DFT results

Q: What does HISS give for H_i near the a-ZrO2/a-SiO2 interface (0.8 Å into the amorphous SiO2 from interface 1, bonded to 1 O at charge +1, bonded to 1 Zr at charge -1) (remark: one site in one model; includes a wider rearrangement of the stack; not converged with the cell's size; its depth differs with its charge; the same calculation in HSE06 missed its lab check)?
A: The ε(+1/-1) − E_VBM, a-ZrO2 is 4.22 eV.

Task: estimate the r2SCAN result for an O atom (neighbours Ga at 2.05 Å (which has 6 O), In at 2.11 Å (6 O), In at 2.15 Å (3 O), In at 2.25 Å (5 O); 2.14 Å from the defect) at an O vacancy (charge 0; the missing O was bonded to 3 In and 1 Ga; nearest metals In at 1.7 Å, In at 2.2 Å, Ga at 2.2 Å, In at 2.3 Å and Ga at 3.5 Å) in amorphous InGaZnO4 (remark: not checked against measurements; a learned potential made the glass; it may ionize in a larger cell; with the core hole its sign may differ).
Answer: O 1s binding energy shift in the initial-state approximation, relative to the O mean in the pristine film 0.07 eV and initial-state O 1s core-level binding energy shift relative to the same atom in the defect-free structure 0.64 eV